Calculated properties

* SnPb3I8 (P-3m1, No. 164): DFT-LDA (remark: doubtful: it includes the strain energy of another functional's geometry) alloy formation enthalpy from the P-3m1 parent compounds PbI2 and SnI2 0.173 meV per atom